We ran LDA on Sc2AlN3 (space group P-3m1) (P3m1 order with 17% unlike pairs) (remark: doubtful: it includes the strain energy of another functional's geometry) and found that its energy relative to the P-3m1 order with 33% unlike pairs is 5.302 meV/atom. We ran PET-OMAD-S (machine-learned potential) on trigonal In2AlP3 (space group P-3m1) (P3m1 site ordering, fraction of unlike pairs = 33%) and found that its energy relative to the P-3m1 order with 33% unlike pairs is -1.327 meV/atom. When trigonal BaSr2O3 (space group P-3m1) (P3m1 site ordering, fraction of unlike pairs = 33%) is calculated with rigid-ion Morse (force field), the energy relative to the P-3m1 order with 33% unlike pairs is 0.000 meV/atom. We ran PBE+D4 on trigonal LaIn2N3 (space group P-3m1) (P-3m1 site ordering, fraction of unlike pairs = 17%) (remark: doubtful: it includes the strain energy of another functional's geometry) and found that its energy relative to the P-3m1 order with 33% unlike pairs is 31.15 meV/atom. When trigonal Hf3S4Se2 (space group P-3m1) (P-3m1 site ordering, fraction of unlike pairs = 17%) is calculated with PBE+D3(BJ), the energy relative to the P-3m1 order with 33% unlike pairs is 3.401 meV/atom. When Au2In6Sn (space group P-3m1) (P3m1 order with 17% unlike pairs) is calculated with LAK (remark: doubtful: it includes the strain energy of another functional's geometry), the energy relative to the P-3m1 order with 33% unlike pairs is -3.504 meV/atom. When trigonal ZrTi2N3 (space group P-3m1) (P3m1 site ordering, fraction of unlike pairs = 33%) is calculated with PBE (remark: doubtful: it includes the strain energy of another functional's geometry), the energy relative to the P-3m1 order with 33% unlike pairs is 0.022 meV/atom. When trigonal K2NaCl3 (space group P-3m1) (P-3m1 site ordering, fraction of unlike pairs = 17%) is calculated with PBE+D3 (remark: doubtful: it includes the strain energy of another functional's geometry), the energy relative to the P-3m1 order with 33% unlike pairs is -0.322 meV/atom. When trigonal VHfTaC3 (space group P-3m1) (P-3m1 site ordering, fraction of unlike pairs = 17%) is calculated with PET-OMAD-S (machine-learned potential), the energy relative to the P-3m1 order with 33% unlike pairs is 13.47 meV/atom. When trigonal Pb2GeSe3 (space group P3m1) (P3m1 site ordering, fraction of unlike pairs = 33%) is calculated with PET-MAD-S 1.6 (machine-learned potential) (remark: doubtful: the cells may differ in a second way, such as a distortion that only some of them made, so their differences needn't come from the stated change), the energy relative to the P-3m1 order with 33% unlike pairs is 0.266 meV/atom. We ran LDA on trigonal Ga3Te2S (space group P-3m1) (P3m1 site ordering, fraction of unlike pairs = 17%) (remark: doubtful: it includes the strain energy of another functional's geometry) and found that its energy relative to the P-3m1 order with 33% unlike pairs is -7.276 meV/atom. We ran TPSS on TiTaNbC3 (space group P3m1) (remark: doubtful: it includes the strain energy of another functional's geometry) and found that its energy relative to the P-3m1 order with 33% unlike pairs is -0.571 meV/atom.